{"compound": "MnFeSi2(102) surface", "space_group": "P21, monoclinic", "method": "r2SCAN", "E_surf [J/m2]": 1.86}
{"compound": "hexagonal Laves phase TaFe2(11-21) surface", "method": "r2SCAN", "E_surf [J/m2]": 3.00}
{"compound": "BaCoO2(11-2) surface", "space_group": "C2, monoclinic", "method": "r2SCAN", "remark": "perhaps lowered by a distortion", "E_surf [J/m2]": 0.83}
{"compound": "Ti3V2Os3(12-32) surface", "space_group": "R-3m, rhombohedral", "method": "r2SCAN", "E_surf [J/m2]": 3.18}
{"compound": "Ba2SrTi2S6(001) surface", "space_group": "I4/mmm, tetragonal", "method": "r2SCAN", "E_surf [J/m2]": 0.27}
{"compound": "V3O7", "space_group": "I4/mmm", "system": "(110) surface", "method": "r2SCAN", "E_surf [J/m2]": 0.37}
{"compound": "V5Os3B12(10-18) surface", "space_group": "P-6m2, hexagonal", "method": "r2SCAN", "E_surf [J/m2]": 3.03}
{"compound": "NaAlGe3O8(10-14) surface", "space_group": "R-3m, rhombohedral", "method": "r2SCAN", "E_surf [J/m2]": 0.94}
{"compound": "BiSbCl8", "space_group": "P-1", "system": "(010) surface", "method": "r2SCAN+rVV10", "remark": "may be polar", "E_surf [J/m2]": 0.17}
{"compound": "Ta3W(104) surface", "space_group": "P4/nmm, tetragonal", "method": "r2SCAN", "E_surf [J/m2]": 2.80}
{"compound": "TiW(111) surface", "space_group": "Fd-3m, cubic", "method": "r2SCAN+rVV10", "E_surf [J/m2]": 2.89}
{"compound": "Li3YMn2Zr2N6(10-12) surface", "space_group": "P3m1, trigonal", "method": "r2SCAN", "E_surf [J/m2]": 1.30}